Calculated properties

We ran HISS on a neutral native Ba interstitial in Ba₂Sr₃Ga₅Sn in P6̄m2 (33 atoms per supercell) and found that its density of states within about 0.4 eV of the Fermi level is 0.212 states/eV per atom.